Within r2SCAN with spin–orbit coupling, Ca2CuZn2P3 in P63/mmc (remark: The undoped crystal's own electrons and holes change the coefficient by 10 μV/K or more up to 10¹⁹ per cm³ at 600 K and up to 10¹⁹ at 900 K, and the second set's often at heavier doping and lower temperature too. Those values hang on the gap, and on giving electrons and holes the same relaxation time. r2SCAN usually makes a gap too narrow. HSE06 gives these bands a gap of 0.88 eV) is found to have a undoped conductivity over relaxation time (c, 300 K) of 0.00058 ×10¹⁸ per Ω m s and a undoped conductivity over relaxation time (c, 600 K) of 0.083 ×10¹⁸ per Ω m s. BaPd(SeO3)2 in C2/c was studied in r2SCAN with spin–orbit coupling, where its undoped conductivity over relaxation time (900 K) equals 6.3e-05 ×10¹⁸ per Ω m s. Within HSE06 with spin–orbit coupling, Cu2ZrTeSeS in C2/m is found to have a undoped conductivity over relaxation time (best conducting, 300 K) of 6.5e-06 ×10¹⁸ per Ω m s, a undoped conductivity over relaxation time (second, 300 K) of 1.7e-06 ×10¹⁸ per Ω m s and a undoped conductivity over relaxation time (third, 300 K) of 7.8e-07 ×10¹⁸ per Ω m s. CuAl3As2Se2 in P-4m2 was studied in r2SCAN with spin–orbit coupling (remark: The undoped crystal's own electrons and holes change the coefficient by 10 μV/K or more up to 10¹⁸ per cm³ at 900 K, and the second set's often at heavier doping and lower temperature too. Those values hang on the gap, and on giving electrons and holes the same relaxation time. r2SCAN usually makes a gap too narrow. HSE06 gives these bands a gap of 1.97 eV), where its undoped conductivity over relaxation time (a, 600 K) equals 2.7e-05 ×10¹⁸ per Ω m s and its undoped conductivity over relaxation time (c, 600 K) equals 7.6e-06 ×10¹⁸ per Ω m s. Cd4OS3 in Pmn21 was studied in HSE06 with spin–orbit coupling, where its undoped conductivity over relaxation time (a, 900 K) equals 0.00011 ×10¹⁸ per Ω m s, its undoped conductivity over relaxation time (b, 900 K) equals 0.00011 ×10¹⁸ per Ω m s and its undoped conductivity over relaxation time (c, 900 K) equals 0.00012 ×10¹⁸ per Ω m s. Cu2HgGeSe2S2 in Fmm2 was studied in HSE06 with spin–orbit coupling, where its undoped conductivity over relaxation time (a, 600 K) equals 0.0016 ×10¹⁸ per Ω m s, its undoped conductivity over relaxation time (a, 900 K) equals 0.043 ×10¹⁸ per Ω m s, its undoped conductivity over relaxation time (b, 600 K) equals 0.0016 ×10¹⁸ per Ω m s, its undoped conductivity over relaxation time (b, 900 K) equals 0.042 ×10¹⁸ per Ω m s, its undoped conductivity over relaxation time (c, 600 K) equals 0.0016 ×10¹⁸ per Ω m s and its undoped conductivity over relaxation time (c, 900 K) equals 0.042 ×10¹⁸ per Ω m s. Ba2GeAs2 in P21/c was studied in r2SCAN with spin–orbit coupling (remark: The undoped crystal's own electrons and holes change the coefficient by 10 μV/K or more up to 10¹⁸ per cm³ at 600 K and up to 10¹⁹ at 900 K, and the second set's often at heavier doping and lower temperature too. Those values, of which some even have their sign reversed, hang on the gap, and on giving electrons and holes the same relaxation time. r2SCAN usually makes a gap too narrow. HSE06 gives these bands a gap of 0.91 eV), where its undoped conductivity over relaxation time (third, 300 K) equals 4.2e-06 ×10¹⁸ per Ω m s. Ag2SnF6 in P42/mnm was studied in r2SCAN with spin–orbit coupling (remark: The undoped crystal's own electrons and holes change the coefficient by 10 μV/K or more up to 10¹⁸ per cm³ at 900 K, and the second set's often at heavier doping and lower temperature too. Those values hang on the gap, and on giving electrons and holes the same relaxation time. r2SCAN usually makes a gap too narrow. HSE06 gives these bands a gap of 3.17 eV; The holes are so heavy that they may hop rather than move in bands, which the calculation assumes), where its undoped conductivity over relaxation time (a, 900 K) equals 0.00070 ×10¹⁸ per Ω m s and its undoped conductivity over relaxation time (c, 900 K) equals 0.00069 ×10¹⁸ per Ω m s. Within r2SCAN with spin–orbit coupling, Ge7Si25 in P1 (remark: The undoped crystal's own electrons and holes change the coefficient by 10 μV/K or more up to 10¹⁹ per cm³ at 900 K, and the second set's often at heavier doping and lower temperature too. Those values hang on the gap, and on giving electrons and holes the same relaxation time. r2SCAN usually makes a gap too narrow. HSE06 gives these bands a gap of 1.04 eV) is found to have a undoped conductivity over relaxation time (third, 300 K) of 3.1e-06 ×10¹⁸ per Ω m s. CuAs3O8 in C2/m was studied in HSE06 with spin–orbit coupling, where its undoped conductivity over relaxation time (best conducting, 600 K) equals 0.0023 ×10¹⁸ per Ω m s, its undoped conductivity over relaxation time (best conducting, 900 K) equals 0.084 ×10¹⁸ per Ω m s, its undoped conductivity over relaxation time (second, 600 K) equals 0.0014 ×10¹⁸ per Ω m s, its undoped conductivity over relaxation time (second, 900 K) equals 0.048 ×10¹⁸ per Ω m s, its undoped conductivity over relaxation time (third, 600 K) equals 0.00075 ×10¹⁸ per Ω m s and its undoped conductivity over relaxation time (third, 900 K) equals 0.026 ×10¹⁸ per Ω m s. Within r2SCAN with spin–orbit coupling, Ca2Ga2Se2S3 in P-3m1 is found to have a undoped conductivity over relaxation time (600 K) of 1.8e-05 ×10¹⁸ per Ω m s. Within HSE06 with spin–orbit coupling, NaBeSb in P63/mmc is found to have a undoped conductivity over relaxation time (a, 600 K) of 6e-05 ×10¹⁸ per Ω m s.